Simulation summary

Formula	Space group	Method	Magnetic moment [μ_B/atom]
Ag	Pm-3n	r²SCAN+rVV10	0.00